Computed values

compound; space group; case; theory; work function [eV]
Pt₃NiAl₅; P3m1; (112̄0) face, 6.2 Å thick film; PBEsol; 4.63